DFT results

Formula	Space group	Case	Theory	Volume change [%]
TaSbO₅	I4mm, No. 107	under 20 GPa pressure	DFT (PBEsol)	-15.88
SrBiNO₂	I4/mcm, No. 140	under 7.5 GPa pressure	DFT (PBEsol)	-5.848
Ge₂SnMgO₄	P4mm, No. 99	under 6 GPa pressure	rVV10	-13.05
PbZnSe₂	P3m1, No. 156	under 4 GPa pressure	DFT (PBE)	-9.496
matlockite-type bismuth(III) oxychloride	-	under 6 GPa pressure	PBE+D3(BJ)	-7.694
NdFeNi₄	P6̄m2, No. 187	under 4 GPa pressure	DFT (PBEsol)	-2.658
hcp elemental tin	-	under 1.5 GPa pressure	DFT (PBE)	-3.352
ordered W₀.₅Mo₀.₅SeTe	P3m1, No. 156	under 4.5 GPa pressure	PBE+D3(BJ)	-6.561
La2TiRuO6	P4/mmm	at 4 GPa	DFT (r2SCAN)	-1.874
ZnGeSi₂N₄	I4̄, No. 82	under 6 GPa pressure	DFT (PBEsol)	-3.167
In4Ga2PAs5	P3m1	at 1.5 GPa	DFT (PBEsol)	-2.280
AlB₂N₃	P3m1, No. 156	under 2 GPa pressure	rev-vdW-DF2	-7.607
RhCo	R3̄m, No. 166	under 8 GPa pressure	DFT (PBEsol)	-3.292
2H delafossite YCuO₂	-	under 6 GPa pressure	DFT (PBE)	-4.697
Bi₅Sb₃	R3m, No. 160	under 1.5 GPa pressure	DFT (r2SCAN)	-4.467
TaNi₃Cu₃Ga	Pmmm, No. 47	under 8 GPa pressure	DFT (PBEsol)	-3.694
Al4C2Ge	R3m	at 4 GPa	DFT (PBE)	-3.839
Sr₂PtTeO₆	I4/m, No. 87	under 4 GPa pressure	DFT (PBE)	-2.640
Li₃Ni₃AgO₈	R3̄m, No. 166	under 10 GPa pressure	DFT (PBEsol)	-8.437
SnCd₂Se₂Te	P3m1, No. 156	under 1.5 GPa pressure	DFT (PBEsol)	-2.262
tantalum(IV) selenide (TaSe₂)	P6₃/mmc, No. 194	under 1 GPa pressure	PBE+D3(BJ)	-2.171
GeCSi₂O₈	P3, No. 143	under 10 GPa pressure	DFT (PBE)	-11.32
PbMgSeTe	P3m1, No. 156	under 4.5 GPa pressure	DFT (PBEsol)	-11.14
BaAgBi	P6₃/mmc, No. 194	under 1 GPa pressure	DFT (r2SCAN)	-2.596
paraelectric LiNbO3	R-3c	at 4 GPa	DFT (PBEsol)	-2.427
ScPb₂SbO₆	P4/mmm, No. 123	under 8 GPa pressure	DFT (PBE)	-4.928
Al₅BN₆	P3m1, No. 156	under 5 GPa pressure	DFT (r2SCAN)	-2.116
Ge2C3	R-3m	at 3 GPa	rVV10	-3.030
Zr₂NO	R3̄m, No. 166	under 5 GPa pressure	DFT (PBEsol)	-2.074
GaAlCO	P3m1	at 15 GPa	DFT (PBEsol)	-8.409
2H-niobium(IV) sulfide	P6₃/mmc, No. 194	under 6 GPa pressure	PBE+D3(BJ)	-8.322
In₃PSb₂	I4/mmm, No. 139	under 2 GPa pressure	DFT (r2SCAN)	-3.096